optB88-vdW//rev-vdW-DF2 predicts that the reaction Sc(Me-amd)3* → Sc(CH3NC(CH3)NCH2)(Me-amd)2* + H* on Al/Sc-terminated Al3Sc(111) precovered with 6.9 CH3 per nm² (2.03 nm² cell, Me-amd: N,N'-dimethylacetamidinate) (remark: the same calculation in rev-vdW-DF2 missed its lab check on clean surfaces' barriers; it binds differently on the clean surface) has a transition-state energy relative to that on the clean surface, both referenced to the gas phase of 2.10 eV.

r²SCAN predicts that an O atom (bonded to 1 In, 1 Ga and 1 Zn; 3.68 Å from the defect) at an O vacancy holding two H (charge 0; as two H on metals; the missing O was bonded to 2 Ga and 1 Zn; nearest metals Ga at 1.7 Å, Zn at 2.6 Å, Ga at 2.6 Å, Ga at 3.1 Å and Ga at 3.1 Å) in amorphous phase of In-Ga-Zn-O with 1:2:1 cation stoichiometry (remark: not checked against measurements; a learned potential made the glass; includes a lasting rearrangement of the glass; with the core hole its sign may differ) has an O 1s BE shift (initial state only) vs. mean O BE of the defect-free film of 0.09 eV and an O 1s BE shift (initial state only, same atom, defective minus pristine) of 0.24 eV.

HSE06 ΔSCF gives a Si atom (bonded to 1 H at 1.60 Å and 3 Si at 2.33 to 2.34 Å; bonded to the added H; 7.0 Å into the Si from the Si/SiO2 interface at the channel's upper face) at interstitial H (charge +1; 7.8 Å into the Si from the Si/SiO2 interface at the channel's lower face) in a stack of (001) silicon with ZrO2 over an interlayer of SiO2 (remark: atoms' shifts narrowly missed their lab check; one small model of the interface; the frozen core made Si's shifts 12% too large in test molecules) a ΔEB(Si 2p) relative to the same atom in the defect-free system of 1.04 eV.

binary-encounter-Bethe (BEB) theory on Hartree-Fock orbitals with an ωB97M-V threshold gives gaseous TiMeCl3 (name: trichloro(methyl)titanium) (remark: not checked against measurements) a total electron-impact ionization cross section at 12 eV of 0.0947 Å² and a total electron-impact ionization cross section at 15 eV of 1.27 Å².

r²SCAN molecular dynamics gives a recoiling B atom in BN (hexagonal BN structure, bonded to 3 N, 192-atom cell at 0 K, at r2SCAN+rVV10's lattice, kicked along [1 -0.49 -0.51 -0.02], 31° from pointing at a bonded neighbour, on a line that passes 0.1 Å from the B atom 2.5 Å ahead) a maximum excursion d_max of the primary knock-on atom (PKA) following a recoil of 11.9 eV of 0.92 Å, a maximum excursion d_max of the primary knock-on atom (PKA) following a recoil of 17.2 eV of 1.49 Å, a maximum excursion d_max of the primary knock-on atom (PKA) following a recoil of 20.6 eV of 1.64 Å, a maximum excursion d_max of the primary knock-on atom (PKA) following a recoil of 24.8 eV of 1.74 Å, a maximum excursion d_max of the primary knock-on atom (PKA) following a recoil of 29.7 eV of 1.82 Å and a maximum excursion d_max of the primary knock-on atom (PKA) following a recoil of 35.7 eV of 1.90 Å.

DD-PBE0 on HSE06 geometries predicts that a vacancy of O next to a vacancy of O in ZrSiO4 [I41/amd] (charge -1, spin 1/2, about C2 symmetry, nucleus: O with 1 Si at 1.68 Å and 2 Zr at 2.16 to 2.21 Å, 4.41 Å from the atom with the most spin, mean of 2 alike) (remark: this charge is never the stable one) has a Fermi contact hyperfine coupling a_iso of ¹⁷O of 2.65 MHz, an axial component of the ¹⁷O hyperfine tensor, (A∥ − A_iso)/2 of 0.37 MHz, a nuclear quadrupole coupling constant of ¹⁷O of -2.56 MHz and a Voronoi spin population of the atom of -0.002 electrons.

r²SCAN on r²SCAN+rVV10 geometries predicts that the adsorbed product of the step O-H* + O-Hf(NMe2)3* → (O)2Hf(NMe2)2* + HNMe2 (earlier: Hf(NMe2)4 binds at O-H and loses NMe2 as HNMe2) on hydroxylated m-ZrO2(-111) at a bridging OH coverage of 4.5 nm⁻² (at a coverage of 0.75/nm²) (remark: the product may have lower forms) has an adsorbate-induced VL shift vs. the surface before adsorption of -0.04 eV.

r²SCAN gives an In atom (bonded to 6 O at 2.11 to 2.28 Å) in amorphous phase of In-Ga-Zn-O with 10:1:1 cation stoichiometry (melt-quench model no. 6, without defects) (remark: such values missed their lab check, which had only other elements; a learned potential made the glass) an indium-115 quadrupolar coupling C_Q of 168 MHz and a quadrupole asymmetry parameter η of 0.83.

r²SCAN predicts that a Zn atom (bonded to 4 O at 1.95 to 2.02 Å) in a-GaZnO (Ga:Zn = 1:5) (melt-quench model no. 4, without defects) (remark: such values missed their lab check; a learned potential made the glass) has a ⁶⁷Zn NMR quadrupolar coupling parameter C_Q of 15.9 MHz and a quadrupole asymmetry parameter η of 0.45.

PBEsol on r²SCAN geometries gives vacancy-mediated migration of Cr in Ta2C (tantalum carbide) [P-3m1] (Ta sublattice, paired with V_Ta, rich limits at the elemental references or the onset of spontaneous vacancy formation, other compounds not considered) (remark: the same calculation in r2SCAN missed its lab check; diffusion in real samples may be far faster) an Ea for diffusion, equilibrium cv, Ta-rich of 8.72 eV and an Ea for diffusion, equilibrium cv, C-rich of 7.72 eV.

r²SCAN predicts that vacancy-mediated migration of Sn in AuAl2 intermetallic [Fm-3m] (substituting for Al, as a complex with a vacant Al site) (remark: this method missed its lab check) has an activation energy of diffusion at a fixed vacancy concentration of 0.79 eV.

HSE predicts that near-interface N vacancy in SiO2/GaN(1-100) (1.8 Å from the interface 2 plane, in GaN, coordinated to 4 Ga) (remark: one site in one model; the defect moves or rebonds away from this site; a charge may be bound only by the small cell; this method missed its lab check; includes rebonding) has a configuration coordinate displacement ΔQ for the +3/+1 transition of 8.3 amu^½ Å.

binary-encounter-Bethe (BEB) theory on Hartree-Fock orbitals with an ωB97M-V threshold gives gaseous dmap (name: 1-dimethylamino-2-propoxyl radical) (remark: not checked against measurements) a total electron-impact ionization cross section at 10 eV of 0.234 Å², a total electron-impact ionization cross section at 12 eV of 0.645 Å² and a total electron-impact ionization cross section at 15 eV of 1.58 Å².

HSE06 on r²SCAN geometries gives an O atom (bonded to 3 In and 1 Ga; 4.00 Å from the defect) at an O vacancy holding one H (charge -1; as H on metal; the missing O was bonded to 4 In; nearest metals In at 2.1 Å, In at 2.2 Å, In at 2.3 Å, In at 2.4 Å and Ga at 2.7 Å) in a-InGaO (In:Ga = 2:1) (remark: such values missed their lab check; a learned potential made the glass; it may ionize in a larger cell; metals trap two of the electrons, and in HSE06 such forms are almost never as stable as charge +1) a nuclear quadrupole coupling constant C_Q of ¹⁷O of -2.53 MHz.

harmonic transition-state theory on rev-vdW-DF2 gives the reaction Rh(acac)(cod)* → Rh(cod)* + acac* on Rh(211) (acac: acetylacetonate, cod: 1,5-cyclooctadiene) (remark: this method missed its lab check on barriers; the barrier may be too low, as DFT didn't follow the whole path) a log10 k_fwd (s⁻¹) at 200 °C of 9.9, a log10 k_fwd (s⁻¹) at 300 °C of 10.3, a log10 k_fwd (s⁻¹) at 400 °C of 10.6 and a 300 °C reverse rate constant per site at unit coverages, log10(k/s⁻¹) of 2.7.

PBEsol ΔSCF on r²SCAN geometries gives Nb_{Ti} in tetragonal SrTiO3 [I4/mcm] (charge +1, atom: Sr with 12 O at 2.65 to 2.88 Å, 3.4 Å from the defect) (remark: such values missed their lab check, which had only other elements) an EB(Sr 3d) − EB(Sr 3d, perfect crystal) of 0.04 eV.

r²SCAN ΔSCF predicts that the O_{i}–Ga_{Ge} center in Ge (at the measured lattice, charge -1, atom: Ge with 1 O at 1.81 Å, 1 Ga at 2.41 Å and 2 Ge at 2.42 Å, 1.8 Å from the defect) (remark: such values missed their lab check; one k-point can split like atoms by about 0.3 eV) has a Ge 2p BE shift due to initial-state effects, relative to the perfect lattice of -0.57 eV and a ΔEB(Ge 2p) due to final-state effects (vs. the pristine host) of 0.23 eV.

r²SCAN gives an O atom (bonded to 3 In and 1 Zn at 1.99 to 2.20 Å) in amorphous phase of In-Ga-Zn-O with 3:2:1 cation stoichiometry (melt-quench model no. 5, without defects) (remark: such values missed their lab check; a learned potential made the glass) a nuclear quadrupole coupling constant C_Q of ¹⁷O of -1.80 MHz and a quadrupole asymmetry parameter η of 0.65.

optB88-vdW//rev-vdW-DF2 predicts that the surface reaction SiH3Cl(ads) → SiH3(ads) + Cl(ads) on Co/Si-terminated CoSi(100) initially covered with PF3 at 4.3 per nm² (lateral cell area: 1.17 nm²) (remark: the same calculation in rev-vdW-DF2 missed its lab check on clean surfaces' barriers; it may split as it lands) has a reaction barrier measured from the adsorbed reactant of 0.79 eV.

LAK on r²SCAN geometries predicts that scandium-doped InAs (F-43m) with a dopant concentration of 2.8×10²⁰ atoms/cm³ (1.56% of the indium replaced) (ordered neutral dopants, r2SCAN+rVV10 lattice parameters of the pristine host, spin-orbit coupling neglected) (remark: the same calculation in HSE06 missed its lab check) has a calculated Δ(EC − EV) on doping for the host-like band edges of 0.074 eV.

ωB97M-V with measured sublimation enthalpies and rev-vdW-DF2's formation energy of the solid gives the reaction Cu(hfac)(cod)(g) + 3/2 [AlCl3]2(g) + 7/2 H2(g) → CuAl2(s) + Al(hfac)Cl2(g) + cod(g) + 7 HCl(g) (cod: 1,5-cyclooctadiene, hfac: hexafluoroacetylacetonate) (remark: this method missed its lab check) an enthalpy of reaction at 298 K of 6.79 eV.

r²SCAN+rVV10 predicts that the removal of one surface atom as Nb(g) on bare Nb(110) following nitrogen adsorption, 1.1 × 10¹⁴ cm⁻² N added (A = 0.92 nm² per surface cell) (remark: not checked against measurements; an upper bound) has an E_removal (easiest site found, any ligands from the surface) of 8.49 eV.

HSE gives In_{Sn} in rutile SnO2 [P42/mnm] (charge 0, spin 1/2, about Cs symmetry, nucleus: In with 6 O at 2.09 to 2.29 Å, part of the defect, 2.29 Å from the atom with the most spin) (remark: the isotropic part lacks core polarization) a ¹¹⁵In isotropic hyperfine constant of -42.9 MHz and an anisotropic ¹¹⁵In hyperfine interaction constant b (A∥ = a + 2b) of -1.59 MHz.

PBE0-D3(BJ)/SMD//B3LYP-D4 predicts that the aqueous oxidation of the Ge-Si bond of Ge(SiH3)2(OH)-SiH3 (a cluster model of SiGe) by peracetic acid with HF (3 further explicit waters, etchant at 1 mol/L, its parts already together, one-step oxidation) (remark: this method missed its lab check; the change with temperature is unreliable; ωB97M-V's barriers for Ge and SiGe are far above those from measured etch rates) has a log10(k_Eyring/s⁻¹) per bond at 80 °C with 1 mol/L pre-associated etchant of 1.8.